Calculated properties

ordered CdSe0.75S0.25 (P-43m) / DFT-LDA (remark: doubtful: it includes the strain energy of another functional's geometry) / mixing energy relative to CdS and CdSe in the F-43m structure: 4.163 meV/atom